At the r2SCAN level, Mg4La4N4SO3 (space group Cm) shows a density of 4.683 g/cm³, a mean distance to the nearest neighbour of 2.136 Å, a lattice constant a of 11.67 Å, a lattice constant b of 7.674 Å, a lattice constant c of 8.279 Å and a β of the conventional cell of 131.0 °.
At the r2SCAN level, Rb6Tl3AsP2 (space group C2) shows a density of 4.510 g/cm³, a mean distance to the nearest neighbour of 3.146 Å, a lattice constant a of 10.21 Å, a lattice constant b of 13.22 Å, a lattice constant c of 6.934 Å and a β of the conventional cell of 96.55 °.
According to r2SCAN, ordered TaAs₀.₅P₀.₅ (space group Cm, no. 8) has a density of 11.72 g/cm³, a mean distance to the nearest neighbour of 2.555 Å, a lattice constant a of 12.06 Å, a lattice constant b of 3.379 Å, a lattice constant c of 6.782 Å and a β of the conventional cell of 106.5 °.
According to r2SCAN, Ba₂Sr₂Se₃Te (space group Pmmm, no. 47) has a density of 4.713 g/cm³, a mean distance to the nearest neighbour of 3.258 Å, a lattice constant a of 4.669 Å, a lattice constant b of 6.565 Å, a lattice constant c of 9.362 Å and a mean distance from Ba to its 6 nearest neighbours of 3.299 Å.
At the r²SCAN+D3(BJ) level, SnPtTa₄S₁₂ (space group P1̄, no. 2) shows a density of 6.645 g/cm³, a mean distance to the nearest neighbour of 2.450 Å, a lattice constant a of 6.206 Å, a lattice constant b of 6.522 Å, a lattice constant c of 9.405 Å and a mean distance from Pt to its 4 nearest neighbours of 2.358 Å.
According to HSE06, Y2Ag2Te3Se (space group P-3m1) has a density of 6.369 g/cm³, a mean distance to the nearest neighbour of 2.960 Å, a lattice constant a of 8.561 Å, a lattice constant c of 7.027 Å, a mean distance from Se to its 6 nearest neighbours of 3.040 Å and a mean distance from Te to its 6 nearest neighbours of 3.033 Å.
At the r2SCAN level, Y4ScSiTe5 (space group C2/m) shows a density of 5.334 g/cm³, a mean distance to the nearest neighbour of 2.922 Å, a lattice constant a of 13.48 Å, a lattice constant b of 6.078 Å, a lattice constant c of 8.562 Å and a β of the conventional cell of 108.8 °.
According to r2SCAN, Ba₂Mg₂Au₂Si₃Ge (space group C2, no. 5) has a density of 6.517 g/cm³, a mean distance to the nearest neighbour of 2.732 Å, a lattice constant a of 6.387 Å, a lattice constant b of 10.92 Å, a lattice constant c of 6.388 Å and a β of the conventional cell of 91.02 °.
At the r2SCAN level, Sc4Co5RhSn4 (space group Pm) shows a density of 7.538 g/cm³, a mean distance to the nearest neighbour of 2.621 Å, a lattice constant a of 7.483 Å, a lattice constant b of 4.356 Å, a lattice constant c of 7.550 Å and a β of the conventional cell of 109.6 °.
According to r2SCAN, BaIrAl2In2 (space group Pmc21) has a density of 7.163 g/cm³, a mean distance to the nearest neighbour of 2.783 Å, a lattice constant a of 4.195 Å, a lattice constant b of 7.814 Å, a lattice constant c of 8.673 Å and a mean distance from In to its 2 nearest neighbours of 2.759 Å.
According to r2SCAN, Mo₆SnPb (space group Pm3̄, no. 200) has a density of 11.10 g/cm³, a mean distance to the nearest neighbour of 2.610 Å, a mean distance from Sn to its 12 nearest neighbours of 2.858 Å and a mean distance from Pb to its 12 nearest neighbours of 2.876 Å.
At the PBEsol level, MgZn₃S₂TeSe (space group Pm, no. 6) shows a density of 4.462 g/cm³, a mean distance to the nearest neighbour of 2.393 Å, a lattice constant a of 6.473 Å, a lattice constant b of 4.006 Å, a lattice constant c of 7.049 Å and a β of the conventional cell of 90.18 °.
At the r2SCAN level, BiSb₇ (space group R3m, no. 160) shows a density of 6.790 g/cm³, a mean distance to the nearest neighbour of 2.933 Å, a lattice constant a of 8.735 Å, a lattice constant c of 11.79 Å, a mean distance from Bi to its 6 nearest neighbours of 3.215 Å and a mean distance from Sb to its 6 nearest neighbours of 3.216 Å.
According to r2SCAN, NbV₂Cr₂₁ (space group C2/m, no. 12) has a density of 7.589 g/cm³, a mean distance to the nearest neighbour of 2.446 Å, a lattice constant a of 12.80 Å, a lattice constant b of 5.724 Å, a lattice constant c of 8.102 Å and a β of the conventional cell of 108.5 °.
According to r2SCAN, TaNb₂MoAs₄ (space group P1, no. 1) has a density of 9.231 g/cm³, a mean distance to the nearest neighbour of 2.592 Å, a lattice constant a of 4.857 Å, a lattice constant b of 4.858 Å, a lattice constant c of 6.300 Å and a mean distance from Mo to its 6 nearest neighbours of 2.598 Å.
At the r2SCAN level, Mg₃RuPd₂InGe₂ (space group Amm2, no. 38) shows a density of 7.091 g/cm³, a mean distance to the nearest neighbour of 2.635 Å, a lattice constant a of 3.231 Å, a lattice constant b of 12.65 Å, a lattice constant c of 7.410 Å and a mean distance from Ge to its 4 nearest neighbours of 2.590 Å.